DFT results

We ran rev-vdW-DF2 on Ge$_{2}$SnSe$_{2}$Te$_{2}$ in C2/m, #12 and found that its average distance from the Sn site to its 6 nearest neighbors is 2.964 Å.